Calculated properties

Compound; Space group; System; Functional; Remark; Result
Sn on Zn's site near the interface of amorphous Al2O3 on amorphous InGaZn4O7; -; 0.3 Å into the amorphous Al2O3 from interface 2, at a site bonded to 3 O; HSE; "one site in one model; this method missed its lab check"; isotropic hyperfine coupling constant A_iso of the 119Sn nucleus with the most spin density, charge state +1 -19459.0 MHz
amorphous 2:1:1 indium-gallium-zinc oxide; -; "O atom (bonded to 3 In; 2.81 Å from the defect) at an O vacancy holding one H (charge +1; as H on metal; the missing O was bonded to 1 In, 2 Ga and 1 Zn; nearest metals Ga at 1.8 Å, Zn at 1.8 Å, In at 2.2 Å, Ga at 2.9 Å and In at 3.7 Å)"; LAK on r²SCAN geometries; "such values missed their lab check; a learned potential made the glass; the sign means little, as η is near 1"; NQCC C_Q for ¹⁷O -2.37 MHz
the reactant complex of the gas-phase abstraction IrH(PF3)4 + CH3 → Ir(PF3)4 + CH4; -; doublet; PW6B95-D3(BJ)//ωB97X-D3(BJ); "not checked against measurements; strong spin-orbit coupling is left out"; enthalpy at 298 K with respect to the infinitely separated reactants -5.2 kJ mol⁻¹
AlN; -; point defect Re_Al, charge -1, spin 5/2, about C3v symmetry, nucleus: Al with 4 N at 1.88 to 1.90 Å, 5.3 Å from the atom with the most spin, mean of 6 alike; DD-PBE0 on HSE06 geometries; -; "²⁷Al nuclear quadrupole coupling constant (NQCC) 2.06 MHz; net spin within the atom's Voronoi cell 0.003 electrons"
bare zinc-blende ZnS(110); -; "O atom (bonded to Mo, and to Zn of the surface; one of 2 alike) of intact adsorbed MoO2Cl2, coverage 0.82 per nm²"; r²SCAN on r²SCAN+rVV10 geometries; less sure, as electrons probably drifted into a level that the hole pulls down; "Bader atomic charge q(O) in the core-hole final state, hole charge counted -0.61 e; Bader electrons gained by the adsorbate upon core-hole creation (overestimates the charge transfer) 0.46"
metal-ferroelectric-metal stack of (001)-oriented P4mm PbTiO3 and Ir(001) electrodes at zero bias; -; 16 cation planes thick, ending in TiO2 below and PbO above, fcc Ir strained to fit the film, abrupt single-domain model, polarized away from the top interface; TASK on r²SCAN+rVV10 geometries; "the same calculation in HSE06 missed its lab check; carriers spilled into the film in r2SCAN+rVV10, so barriers and fields reflect a pinned band edge, not the interface"; "n-type SBH (polarization away from the interface) 0.90 eV; conduction-band offset from the electrode Fermi level (P toward the interface) -0.52 eV; hole barrier Φ_h at the interface with negative bound polarization charge 1.59 eV; φ_Bp at the interface where P points from the film into the electrode 3.01 eV"
Ta2AlC; P63/mmc; Ca on Ta's site; optB86b-vdW on r²SCAN geometries; not checked against measurements; defect formation energy of dissolved Ca, chemical potentials fixed by bulk Ca and bulk Ta 1.76 eV
Mo3Al; Pm-3n; Ge migration by the vacancy mechanism, starting from Ge on Mo's site and a vacancy of Mo, whose lowest pair has Ge moved to Al's site, rich limits set by the pure elements or spontaneous vacancies, ignoring other compounds; r²SCAN; "this method missed its lab check; an upper bound; diffusion in real samples may be far faster"; "Q with thermal equilibrium vacancies (Mo-rich limit) 5.03 eV; Q with thermal equilibrium vacancies (Al-rich limit) 4.69 eV"
alpha-quartz GeO2; -; point defect Y_Ge, net spin 1 μB at charge 0 and 0 μB at charge -1; r²SCAN; "the same atoms are lower as another defect; one vibration describes it poorly; such barriers missed their lab check, and real ones can be far lower"; height of the crossing point above the initial-state minimum in the configuration coordinate diagram, electron capture at q = 0 0.96 eV
O interstitial in amorphous In-Zn-O (In:Zn = 1:5); -; -; HSE; "a learned potential made the glass; not checked against measurements; it may sooner change its charge at most sites; a lower hop is often missed"; "standard deviation over sites of the lowest single-hop barrier (charge -2, the spare oxide ion moves on) 0.39 eV; standard deviation over sites of the lowest single-hop barrier (charge 0, the O-O bond passes to another pair of O) 0.22 eV"
α-Al2O3; R-3c; Ga_Al-H_i complex, net spin 1 μB at charge 0 and 0 μB at charge -1; HISS; "one charge is never the lowest (negative U); such values missed their lab check"; "ΔE_rel at q = 0, initial geometry q = -1 2.36 eV; S (q = 0, from the q = -1 geometry) 50; effective harmonic phonon energy of the q = 0 potential energy curve in the 0/-1 configuration coordinate diagram 42 meV; ΔE_rel at q = -1, initial geometry q = 0 2.50 eV; S (q = -1, from the q = 0 geometry) 50; effective harmonic phonon energy of the q = -1 potential energy curve in the 0/-1 configuration coordinate diagram 45 meV"
Ru; P63/mmc; cleavage through a sheet of V on Ru sites in the (0001) plane, 3.95 V per nm² or 1 per 4 primitive cells of the plane, neutral cell, cut between atomic planes 2.13 Å apart; r²SCAN; r2SCAN probably overstates the clean faces' magnetism; "cleavage stress σ at an opening of 0.25 Å (unrelaxed) 32.3 GPa; cleavage stress σ at an opening of 0.45 Å (unrelaxed) 39.2 GPa; cleavage stress σ at an opening of 0.54 Å (unrelaxed) 39.7 GPa; cleavage stress σ at an opening of 0.65 Å (unrelaxed) 39.0 GPa; cleavage stress σ at an opening of 0.9 Å (unrelaxed) 34.6 GPa; cleavage stress σ at an opening of 1.4 Å (unrelaxed) 22.0 GPa"